Computed values

CrIrCo$_{2}$ (#63) | DFT-PBEsol | density of states within about 0.2 eV of the Fermi level 0.994 states/eV per atom | spin polarisation near the Fermi level 5.47 % | largest spin moment on one atom 0.426 μB
(11$\bar{2}$0)-oriented PtAu$_{3}$ surface (#166), 7.1 Å thin film | r2SCAN+SOC (remark: doubtful) | density of states within about 0.2 eV of the Fermi level 0.501 states/eV per atom